| Crystal | System | Theory | Remark | Shortest interfacial W-Ge bond, adsorbate W to substrate Ge [angstrom] | Shortest interfacial F-Ge bond, adsorbate F to substrate Ge [angstrom] | Largest Δd(W-F) on adsorption [angstrom] |
|---|---|---|---|---|---|---|
| WF6 adsorbed on bare Ge(100), with buckled dimers (p(2×2)) | coverage 0.78 per nm², intact | r²SCAN+rVV10 | partly dissociated, with a bond stretched by over 18% | 2.71 | 1.91 | 0.404 |